DFT results

Q: What does r2SCAN+rVV10 give for a surface Co atom (bonded to 6 Si, and to Cl of the adsorbate; 0.6 Å below the adsorbate-free surface's top heavy atom) beside reacted PCl3 (split into P (on Co and Si), 2 × Cl (on Si) and Cl (on Co and Si)) on CoSi2(111) (bare, Si-Co-Si termination) (coverage 0.91 per nm²) (remark: other products may be lower)?
A: The shortest Co–Si bond length is 2.27 Å, the largest bond length d(Co–Si) is 2.38 Å and the surface–adsorbate Co–Cl bond length is 2.41 Å.